First-principles data

With r²SCAN+rVV10//rev-vdW-DF2, we obtain for the reaction Al(CH3CH(CH2)CH3)2(Me-amd)* → Al(CH3CH(CH2)CH3)2* + Me-amd* on Al/Cu-terminated θ-CuAl2(101) (Me-amd: N,N'-dimethylacetamidinate) (remark: this method puts whole depositions too far uphill) a reaction energy for separately adsorbed reactants and products of 0.08 eV. With rev-vdW-DF2, we obtain for the reaction Al(CH3CH(CH2)CH3)2Cl* → Al(CH3CH(CH2)CH3)Cl* + CH3CH(CH2)CH3* on Al-terminated NiAl(100) (remark: this method puts whole depositions too far uphill) a reaction energy for separately adsorbed reactants and products of -0.51 eV. With RPBE//rev-vdW-DF2, we obtain for Al(CH₃)I₂* → AlI₂* + CH₃* on the Al/Cu-terminated η2-CuAl(001) surface, indexed with b < c < a (remark: this method puts whole depositions too far uphill) a reaction energy for separately adsorbed reactants and products of 0.21 eV. Calculations on the reaction Ru(CH₃CH(CH₂)CH₃)Cl₃* → Ru(CH₃C(CH₂)CH₃)Cl₃* + H* on Al/Ru-terminated RuAl(110) with r²SCAN+rVV10//rev-vdW-DF2 (remark: this method puts whole depositions too far uphill; the slab's lower magnetic state isn't used) yield a reaction energy for separately adsorbed reactants and products of -0.28 eV. With RPBE//rev-vdW-DF2, we obtain for the splitting of surface-bound SiHCl₃ into adsorbed SiHCl₂ and one chlorine adatom on the silicon-terminated (112) face of tetragonal MoSi₂ precovered with 6.5 bromine atoms per square nanometer (1.24 nm² cell) (remark: not checked against measurements; the surface itself rearranges; the layer rearranges into a lower form than its reference; the layer rearranges into a higher form than its reference, and a lower one may exist; the layer has a lower arrangement that the search missed) a reaction energy for separately adsorbed reactants and products of 1.72 eV. Calculations on the reaction Al(N(CH3)2)(Cp)* → Al(N(CH3)2)* + (Cp)* on Al-terminated D023-ZrAl3(110) with RPBE//rev-vdW-DF2 (remark: this method puts whole depositions too far uphill) yield a reaction energy for separately adsorbed reactants and products of 0.29 eV. With r²SCAN on r²SCAN+rVV10 geometries, we obtain for the reaction Si-N + HCl → Si-Cl + H-N of one molecule with one Si-N bond in glassy Si₂N₂O (mean over 3 typical bonds) (remark: the same calculation in r2SCAN+rVV10 missed its lab check on reaction energies; a learned potential made the glass; many such bonds gave no path; at some sites the attacked bond doesn't fully break) an energy of the product minus that of the free molecule plus the empty glass of 1.55 eV. With RPBE//rev-vdW-DF2, we obtain for the reaction Si(CH3)2(OC(CF3)(CHC(CF3)(O)))* → hfac* + Si(CH3)2* on Cu(111) (hfac: hexafluoroacetylacetonate) (remark: not checked against measurements) a reaction energy for separately adsorbed reactants and products of -0.22 eV. With HSE06-D3(BJ)//r²SCAN+rVV10, we obtain for the reaction CH3* + H* → CH4(g) (recombinative desorption) at the two atoms of one dimer (Ge-CH3 and Sn-H) on otherwise Cl-covered Ge(001)-2×1 (2.56 nm² cell) (remark: not checked against measurements; the surface rearranged as it relaxed) a reaction energy ΔE_r to the isolated products of 0.70 eV, a ΔE(ads. products), pre-desorption reaction energy of 0.40 eV and an E_des of the gaseous product of 0.31 eV. Calculations on N₂O(ads) → N₂(ads) + O(ads) on Ir(111) at a PF₃ precoverage of 2.9 nm⁻² (1.03 nm² cell) with optB88-vdW//rev-vdW-DF2 (remark: not checked against measurements) yield a reaction energy for separately adsorbed reactants and products of -2.20 eV. With optB88-vdW//rev-vdW-DF2, we obtain for the reaction SiICH3* → CH3* + SiI* on Si/Ti-terminated C54-TiSi2(131) (axes a < b < c) (remark: not checked against measurements) a reaction energy for separately adsorbed reactants and products of -0.24 eV. Calculations on the reaction ScCp2* + H* → Sc(Cp)* + CpH* on Sc/Si-terminated ScSi(010) (axes c < a < b) with optB88-vdW//rev-vdW-DF2 (remark: this method puts whole depositions too far uphill) yield a reaction energy for separately adsorbed reactants and products of 1.85 eV.